DFT results

LaRh4Ir2 (I4/mmm) / DFT (r2SCAN) / closest Ir–Ir contact distance: 2.61 Å / closest Rh–Rh contact distance: 2.66 Å / NN La–Rh separation: 2.80 Å
TiMn2Sb (Fm-3m) / DFT (r2SCAN) / NN Mn–Sb separation: 2.75 Å / NN Mn–Ti separation: 2.75 Å
TiScB3 (Cmcm) / DFT (r2SCAN) / closest B–B contact distance: 1.79 Å / NN Ti–B separation: 2.38 Å / NN Sc–B separation: 2.48 Å
RuMg2Sc2 (I4/mmm) / DFT (r2SCAN) / NN Sc–Ru separation: 2.75 Å / closest Mg–Mg contact distance: 3.09 Å
Ni4Ir2In2C (P4/mmm) / DFT (r2SCAN) / NN Ir–C separation: 1.95 Å / NN Ni–C separation: 1.98 Å / NN Ni–Ir separation: 2.64 Å / NN Ni–In separation: 2.65 Å
OsGdNa2O6 (C2/m) / DFT (r2SCAN) / NN Os–O separation: 1.87 Å / NN Gd–O separation: 2.26 Å / NN Na–O separation: 2.39 Å
PrCo8P5 (Pmmn) / DFT (r2SCAN) / NN Co–P separation: 2.12 Å / NN Pr–Co separation: 3.05 Å
C16H11Cl2NO4 (P-1) / r2SCAN+rVV10 / NN C–H separation: 1.08 Å / NN C–O separation: 1.21 Å / NN C–N separation: 1.27 Å / closest C–C contact distance: 1.38 Å / NN C–Cl separation: 1.73 Å